Simulation summary

Task: estimate the DD-RSH-CAM result for hafnium on the calcium site in fluorite CaF2.
Answer: Hf–F nearest-neighbour bond length for charge +2 2.11 angstrom, Hf off-site displacement, q = +2 0.00 angstrom, Hf–F nearest-neighbour bond length for charge +1 2.21 angstrom, Hf off-site displacement, q = +1 0.00 angstrom, Hf–F nearest-neighbour bond length for charge 0 2.35 angstrom and Hf off-site displacement, q = 0 0.00 angstrom